Calculated properties

ordered Sn$_{0.25}$Si$_{0.75}$ (R3m, No. 160), point defect Ga$_\text{Si}$ (next to 3 Si and 1 Sn), biaxial ε$_{∥}$ = +3% in (0001) ({111} in cubic indices), 1/21 substitution | DFT (LDA) | theoretical gap between filled and empty levels: 0.000 eV
Ni$_{2}$AgSn intermetallic (Fm$\bar{3}$m, No. 225), (110) face, 8.6 Å thick layer | BLYP | work function: 4.13 eV
Al$_{3}$B$_{3}$N$_{3}$P$_{2}$Sb (P$\bar{6}$2m, No. 189) | PBE+D3(BJ) | density: 3.230 g/cm³ | mean distance to the nearest neighbour: 1.855 Å | lattice constant a: 5.628 Å | lattice constant c: 6.355 Å | mean distance from P to its 3 nearest neighbours: 1.789 Å | mean distance from Sb to its 3 nearest neighbours: 2.066 Å
C14 Mg$_{2}$Y (P6$_{3}$/mmc, No. 194), (10$\bar{1}$0) face, 5.2 Å thick layer | DFT (PBEsol) | density of states within about 0.2 eV of the Fermi level: 1.345 states/eV per atom